compound, space group, functional, result
PtZnGa, "Cm, #8", DFT (r2SCAN), interband ε2 (0.5 eV) 58; interband ε2 (0.75 eV) 33; interband ε2 (1 eV) 28; interband ε2 (1.25 eV) 26; interband ε2 (1.5 eV) 19; interband ε2 (2 eV) 9.0
LaYPtAu, Amm2, DFT (r2SCAN), energy of formation -1.09 eV per atom